{"formula": "MoN", "sg": "Pnma, orthorhombic", "case": "Heᵢ migration, highest saddle point on the [010] migration path, He adjacent to 2 Mo and 2 N", "xc": "r2SCAN", "lower He vibrational frequency ħω normal to the jump path in a rigid host lattice [meV]": 111, "upper local-mode energy ħω_⊥ of helium transverse to the path (frozen host) [meV]": 138}